Simulation summary

BaMg4Ge2 (space group P42/mnm) / DFT (PBE) / mean atomic volume: 25 Å^3/atom
LuNi2Bi (space group F-43m) / r2SCAN meta-GGA / magnetic moment: 0.0 μB/atom